Simulation summary

Q: What does r2SCAN+rVV10 give for the reaction SiHCl* → SiCl* + H* (decomposition of an adsorbed fragment; the group's H moves to a surface Si atom that is two bonds from its site) bridging the two atoms of one dimer (Si and Si) on otherwise uncovered silicon (001) surface with 2×1 periodicity (2.36 nm² supercell)?
A: The transition-state interatomic distance of the H–Si bond made in the reaction is 1.67 Å, the d(Si–H) at the TS (bond cleaved) is 1.98 Å and the lower-bound estimate of the transition structure's imaginary frequency is 834 cm^-1.

Task: estimate the r2SCAN+rVV10 result for the reaction SiH4(g) + Cl* → H* + SiH3Cl(g) (exchange with a surface group; the two bonds swap partners) at a surface Si atom on chlorine-covered silicon (001)-2×1 surface with a single subsurface carbon atom immediately under the reacting site (2.36 nm² supercell).
Answer: transition-state interatomic distance of the H–Si bond made in the reaction 1.62 Å, transition-state interatomic distance of the Si–Cl bond made in the reaction 2.43 Å, d(H–Si) at the TS (bond cleaved) 1.73 Å, d(Si–Cl) at the TS (bond cleaved) 2.42 Å and lower-bound estimate of the transition structure's imaginary frequency 268 cm^-1